DFT results

With PET-OMAD-S (machine-learned potential), we obtain for GaAlTa8Ge2 in P422 ((001) plane strained biaxially by -1.2%) a frequency of the lowest Γ-point optical mode (negative values denote imaginary frequencies) of 87.07 cm-1. Calculations on Au2Rb5CsBr4 in C2/m (-1.5% (001) biaxial strain, out-of-plane dimension fixed) with r2SCAN meta-GGA yield an εs of 5.0. Calculations on PtRh2Ru in I-4m2 with r2SCAN+rVV10 yield a density of states N(E) averaged over approximately EF ± 0.2 eV of 1.160 states/eV per atom and a Fermi-surface average of vF of 4.635 10⁵ m/s. Calculations on Pb3Ge3Si2 in Pmm2 (keeping the Sn3Ge3Si2 lattice) with HSE06 hybrid DFT yield a density of states N(E) averaged over approximately EF ± 0.2 eV of 0.122 states/eV per atom. With GW (G₀W₀@HSE06), we obtain for SnSi5 in I-4m2 (+3% uniaxial deformation along [001]) a calculated E_gap of 0.84 eV. With r2SCAN meta-GGA, we obtain for Mg2LiKAs2 in P4mm a directionally averaged hole effective mass (harmonic mean) of 0.697 m0. With r2SCAN meta-GGA, we obtain for Pb2SSe in R-3m a V/N of 28.0 Å^3/atom. Calculations on Sr4P3N in Cm with HSE06 hybrid DFT yield a density of states N(E) averaged over approximately EF ± 0.4 eV of 0.379 states/eV per atom. With SevenNet-l3i5 (machine-learned potential), we obtain for SrBaCl4 in R-3m a V/N of 31.5 Å^3/atom. Calculations on AlHg2AgO4 in I-42m with r2SCAN meta-GGA (remark: without LO-TO splitting) yield a highest-frequency Γ mode without LO–TO splitting of 701 cm-1. Calculations on Ga3Zr4Hf2N3 in P1 with r2SCAN meta-GGA yield an average nearest-neighbor distance around Zr (CN = 3) of 2.274 Å. With rev-vdW-DF2, we obtain for Sn3Pb2S2Se3 in Imm2 (remark: doubtful: it includes the strain energy of another functional's geometry) a ΔHf of -0.54 eV/atom. Calculations on Li2SrSiTe4 in I-42m ((001) plane strained biaxially by +1.6%) with MACE-MPA-0 (machine-learned potential) (remark: without LO-TO splitting) yield a highest-frequency Γ mode without LO–TO splitting of 315 cm-1. With MS2, we obtain for TiSiO4 in I-4m2 (keeping the TiGeO4 lattice) a calculated E_gap of 2.55 eV. With RPA@r2SCAN, we obtain for AlFBrI in R3m a ΔHf of -1.39 eV/atom. With r2SCAN meta-GGA, we obtain for TiVO3 in R3c (remark: not the ground state) a highest Γ-point phonon frequency of the simulation cell of 605.3 cm-1, a highest spin moment of any atom of 2.039 Bohr magnetons and a formation energy referenced to the R-3c phases of V2O3 and Ti2O3 of -57.43 meV atom⁻¹. Calculations on HgPd3O6 in Cmmm with DFT (PBEsol) yield a density of states N(E) averaged over approximately EF ± 0.2 eV of 0.203 states/eV per atom, a GH of 61.27 GPa, an E_Hill of 166.3 GPa, a νH of 0.357, a longitudinal wave velocity of the polycrystalline aggregate of 5.586 km/s and an aggregate shear-wave velocity VS of 2.631 km/s. With PET-OMAD-S (machine-learned potential), we obtain for BaSb2O6 in P4/mmm ((001) plane strained biaxially by -2%) an energy relative to the unstrained structure of 11.70 meV atom⁻¹ and a mean in-plane stress σ∥ (positive = tensile) of -6.835 GPa. With evGW@r2SCAN, we obtain for Pt2TiSe5Te in Cm (keeping the ZrPt2Se5Te lattice) a calculated E_gap of 1.06 eV. Calculations on ScCsS2 in R-3m with PET-OMat-S (machine-learned potential) yield an elastic stiffness coefficient c44 of 25.22 GPa, a νH of 0.255, a longitudinal wave velocity of the polycrystalline aggregate of 4.648 km/s, an aggregate shear-wave velocity VS of 2.664 km/s and a Debye temperature derived from elastic moduli of 296.4 K. Calculations on B7P2Bi3Sb2 in R3m with DFT-LDA (remark: doubtful: the gap is so narrow that the bands may be crossed or inverted) yield a calculated minimum vertical band gap of 0.137 eV. With DFT (PBEsol), we obtain for RuZrSe in F-43m (remark: without LO-TO splitting) a highest-frequency Γ mode without LO–TO splitting of 220 cm-1. With PET-OMat-S+D3(BJ) (machine-learned potential), we obtain for GaPtZrLi in F-43m a V/N of 15.3 Å^3/atom. Calculations on Ca2NaKCl2Br4 in Amm2 with r2SCAN meta-GGA (remark: doubtful) yield an electron band mass of 0.79 m0. Calculations on Hg5S3Te2 in R3m with DFT (PBEsol) yield an elastic stiffness coefficient c44 of 11.94 GPa, a νH of 0.370, a longitudinal wave velocity of the polycrystalline aggregate of 2.965 km/s, an aggregate shear-wave velocity VS of 1.345 km/s and a Debye temperature derived from elastic moduli of 147.3 K. With r2SCAN meta-GGA, we obtain for ScHfN2 in P63/mmc a ΔHf of -2.04 eV/atom. With DFT (PBEsol), we obtain for B19 AuTi in Pmma ((001) plane strained biaxially by +1%) a magnetic moment per atom of 0.27 μB/atom. Calculations on InPS3 in Cmc21 with HSE06+D3(BJ) yield a calculated minimum vertical band gap of 1.561 eV and a directionally averaged hole effective mass (harmonic mean) of 0.554 m0. Calculations on PbSnSr3Li4N6 in Cm with DFT (PBEsol) yield a V/N of 14.7 Å^3/atom. With DFT (PBEsol), we obtain for Hg4Pb2Se3S3 in P1 ((001) plane strained biaxially by +1%) (remark: without LO-TO splitting) a highest-frequency Γ mode without LO–TO splitting of 269 cm-1. Calculations on MgPb2SnSe4 in C2/m with r2SCAN meta-GGA yield an electron band mass of 0.23 m0. Calculations on Bi2NbTa in Pmm2 with DFT (PBEsol) yield a GH of 50.33 GPa, an E_Hill of 133.1 GPa, a νH of 0.322, a longitudinal wave velocity of the polycrystalline aggregate of 3.863 km/s, an aggregate shear-wave velocity VS of 1.980 km/s and a Debye temperature derived from elastic moduli of 234.3 K.